When Al(N(CH3)2)Br2 adsorbed on Al-terminated Al3Ti(110) is calculated with rev-vdW-DF2 (remark: this method missed its lab check on binding energies), the harmonic ΔG_ads at 200 °C, 10 Pa is -1.12 eV, the harmonic ΔG_ads at 300 °C, 10 Pa is -0.83 eV and the harmonic ΔG_ads at 400 °C, 10 Pa is -0.54 eV. When a free-standing 3.07 nm thick (111) film of CoSi2 (cobalt disilicide) (Fm-3m) (30 atomic layers, both faces Si-terminated and cut 0.77 Å above the next Co layer, with 8.2 O atoms/nm² adsorbed in an ordered layer on the top face) is calculated with r2SCAN, the optimized spacing between layers 1 and 2, counted from the top surface is 0.757 Å, the optimized spacing between layers 2 and 3, counted from the top surface is 0.829 Å and the optimized spacing between layers 3 and 4, counted from the top surface is 1.463 Å. When the gas-phase dissociation TiH(NHMe)3⁺ (rearranged) → Ti(NHMe)3⁺ + H is calculated with ωB97M-V//ωB97X-D3(BJ) (remark: not checked against measurements), the dissociation energy at 0 K is 2.42 eV. When β-Ga2O3:Tl (C2/m) with [Tl] = 3.2×10²¹ cm⁻³ (8.33% of the Ga sites) (periodic array of neutral dopants, site beside 6 O, at the undoped r2SCAN lattice, site symmetry m, no spin-orbit coupling) is calculated with HSE06 on r2SCAN geometries (remark: this method missed its lab check), the computed bandgap shift upon doping, measured between the host-like band edges is -0.326 eV.